Calculated properties

Q: What does DFT-r2SCAN give for Cs$_{2}$RbAgGe$_{9}$ in No. 75?
A: The formation energy from the elements is -0.1 eV atom⁻¹.